DFT results

a-InGaZnO$_{4}$ with 6.9 OH/nm², reaction O-In(NMe2)2* + H2O → O-In(NMe2)(OH)* + HNMe2 (co-reactant's ligand exchange; following O-H* + In(NMe2)3 → O-In(NMe2)2* + HNMe2; the grafted In is bonded to one O and one OH of the surface), slab model with a 1.16 nm² lateral cell
functional: RPBE//r2SCAN+rVV10
remark: r2SCAN+rVV10 missed its lab check on barriers; a barrierless path may exist; one patch of a glass that a learned potential made
activation barrier (from the adsorbed state): 0.18 eV
transition-state energy (relative to the separated reactants): -0.10 eV
reverse barrier (from the adsorbed products): 0.91 eV
overall barrier (largest rise from any state to a later one, desorption included): 0.67 eV

a-SiO$_{2}$ (4.1 OH/nm²), etch step (*O)SiF3 + HBr(g) → *OH + SiBrF3(g) (HBr breaking the last Si-O back bond; once the site has reacted with 2 HF), scission of the 1.60 Å bond at the Si with starting bonds Si-F 1.56, 1.57, 1.57 Å and Si-O 1.60 Å, in-plane cell area 1.45 nm²
functional: r2SCAN+rVV10
remark: this method missed its lab check on barriers; a lower path may exist; one patch of a glass that a learned potential made; one site of one small amorphous model; the surface is metastable, as it has a lower form
activation barrier (from the adsorbed state): 1.24 eV
transition-state energy (relative to the separated reactants): 0.85 eV
reverse barrier (from the adsorbed products): 0.67 eV